[r2SCAN+rVV10] Cl-saturated Si(111) (one Cl bonded to each top Si atom) after 1.7 Cl per nm² has been adsorbed, removal of one surface atom as SiCl(g), 1.15 nm² cell (remark: not checked against measurements; a rebuilt layer, which a real surface needn't reach; an upper bound): lowest-energy removal cost among the sites examined, any ligands taken off the surface = 5.39 eV
[RPBE//r2SCAN+rVV10] bare Cu(110), removal of one surface atom as Cu(g), 0.72 nm² cell (remark: not checked against measurements; an upper bound): lowest-energy removal cost among the sites examined, any ligands taken off the surface = 3.31 eV